1. amorphous InZnO_x (In/Zn = 1/5), In atom (bonded to 6 O; 2.85 Å from the defect) at an O vacancy (charge +2; the missing O was bonded to 2 In and 2 Zn; nearest metals In at 1.8 Å, Zn at 2.2 Å, Zn at 2.5 Å, In at 2.9 Å and Zn at 3.2 Å): LAK on r²SCAN geometries (remark: such values missed their lab check, which had only other elements; a learned potential made the glass) nuclear quadrupole interaction constant C_Q(¹¹⁵In) 180 MHz
2. Mo in Im3̄m, free-standing (111) nanofilm (thickness 0.91 nm), thickness 10 ML, temperature 300 K, current direction [12̄1]: RPBE on rescaled r²SCAN geometries (remark: not checked against measurements) width-normalised Sharvin conductance G_Sh/W 6.65 G₀/nm, area-specific ballistic conductance G_bal/A 0.562 ×10¹⁵ S/m², ratio of ballistic conductance per cross-sectional area to that of the bulk 0.465, (σ/τ)/(σ/τ)_bulk at equal constant τ 0.184
3. AlN, Moᵢ defect, charge state 0, 1×10²⁰ defects per cm³: HSE06 (partly with r²SCAN force constants) + T-matrix and Boltzmann transport (remark: the same calculation in r2SCAN missed its lab check; from a small supercell, whose images affect the defect strongly) phonon thermal conductivity normal to the c-axis at 300 K 121 W/(m·K), lattice thermal conductivity along the c axis at 300 K 123 W/(m·K)
4. Ni_3 cluster on the clean GaN(101̄0) surface, adsorption only, no surface reaction: DFT-PBEsol (remark: the same calculation in r2SCAN+rVV10 missed its lab check) energy of the heaped or upright form less the flat-lying form 0.92 eV
5. gaseous RuCl2(CO)2, name: dicarbonyldichlororuthenium: ωB97X-D3(BJ) zero-point energy 0.542 eV, lowest vibrational frequency in the harmonic approximation 60 cm⁻¹, largest harmonic wavenumber 2206 cm⁻¹
6. hydroxylated α-cristobalite SiO₂(101) (single silanols, 4.9 OH/nm²), N atom (in C4H12N2Si; bonded to 2 C and Si; N-C 1.45 Å, N-Si 1.69 Å) of the adsorbed product of the step O-SiH(NMe2)2* + H → O-SiH(NMe2)(NMeCH2)* + H2 (earlier: SiH(NMe2)3 binds at O-H and loses NMe2 as HNMe2), at a coverage of 0.61/nm²: r²SCAN ΔSCF on r²SCAN+rVV10 geometries (remark: not checked against measurements; the product may have lower forms) N 1s core-electron binding energy shift (ΔCEBE) from N attached to 2 C and one Si in gaseous (Me2N)3SiH 0.37 eV, initial-state N 1s binding-energy shift vs. N bound to 2 C and Si in gas-phase tris(dimethylamino)silane (TDMAS) 0.92 eV, final-state (screening) part of the N 1s shift (relative to N bonded to 2 C and Si in gaseous SiH(NMe2)3) -0.55 eV
7. ZrO₂ (Pca2₁) doped with Ce at 25% of the cation sublattice, fully relaxed, single Zr₂₄Ce₈O₆₄ SQS: r²SCAN+rVV10 (remark: not checked against measurements; the polar phase is strongly distorted) orientationally averaged ε_∞ 5.53
8. the gas-phase dissociative ionization e⁻ + TaCl(NH2) → TaCl⁺ + NH2 + 2 e⁻: ωB97M-V//ωB97X-D3(BJ) (remark: not checked against measurements; a ground state's spin is unsure; spin-contaminated) thermochemical onset at 0 K 12.20 eV
9. the reaction C2H4* → CH2CH* + H* on N/Ti-terminated TiN(100): harmonic transition-state theory on optB88-vdW//rev-vdW-DF2 (remark: the same calculation in rev-vdW-DF2 missed its lab check on barriers) log10 of the rate constant of the forward reaction in s⁻¹ at 200 °C -1.7, log10 of the rate constant of the forward reaction in s⁻¹ at 300 °C 0.7, log10 of the rate constant of the forward reaction in s⁻¹ at 400 °C 2.5, log10 of the backward rate constant in site⁻¹ s⁻¹ at 300 °C and unit coverages 7.3, log10 of the reaction probability per gas-surface collision at 300 °C -10.6
10. non-crystalline Al₃O₃N, reaction Al-O + H2O → Al-OH + H-O of one molecule with one Al-O bond, O bound to 3 Al is displaced from Al with 2 O and 2 N ligands, at a single representative 1.79 Å bond forming Al–O–Al angles of 89° and 131°: r²SCAN on r²SCAN+rVV10 geometries (remark: barely checked against measurements; a learned potential made the glass; probably about 0.2 eV too low, to judge by coupled cluster on molecules; the search is unsure in glasses with a metal; the attacked bond doesn't fully break) TS energy (relative to the isolated molecule and bare glass) 1.98 eV
11. Ru(0001)-(2×2) with 0.25 ML of O in hcp sites, F atom (in FN; bonded to N) of reacted NF3 (split into FN (on Ru) and 2 × F (on Ru)), at a coverage of 0.99/nm²: RPBE ΔSCF on r²SCAN+rVV10 geometries (remark: its lab check passed, but had no case like this; other products may be lower) Fermi-referenced F 1s XPS binding energy calibrated to a single measured peak 684.22 eV
12. the gas-phase dissociative electron attachment e⁻ + Ta(SH)2 → Ta(SH)⁻ + SH: r²SCAN-D4//ωB97X-D3(BJ) (remark: not checked against measurements; a ground state's spin is unsure) thermochemical onset at 0 K 3.10 eV
13. NiSi₂ in Fm3̄m, randomly distributed Ni_Si substitutional defects, 12.1 defects per 100 lattice sites, i.e. 18% of the Si sublattice: DFT-PBEsol mass per unit volume 5.49 g/cm³, ΔV/V_0 vs. the defect-free crystal with equal site count (uncertainty ≥ 0.5 percentage points) -2.7 %
14. S adatom on the clean buckled-dimer Ge(100)-p(2×2) surface, surface coverage 0.78 /nm²: RPBE-D3//r²SCAN+rVV10 (remark: the same calculation in r2SCAN+rVV10 missed its lab check) adsorption energy, defined as E(adsorbate/surface) − E(surface) − E(free adsorbate) -3.64 eV
15. gaseous Cu(allyl), name: (allyl)copper: ωB97M-V//ωB97X-D3(BJ) energy of the relaxed cation relative to the cation at the neutral geometry -0.49 eV, E_anion(relaxed) − E_anion(vertical attachment) for an anion that rearranges -0.03 eV
16. Ga-doped rocksalt Al₀.₈₃Sc₀.₁₇N with 8.33% of the cation sites substituted, fully relaxed, single Al₃₆Sc₈Ga₄N₄₈ SQS: DFT (LDA) (remark: the same calculation in r2SCAN+rVV10 missed its lab check) ΔE relative to wurtzite 155.9 meV per formula unit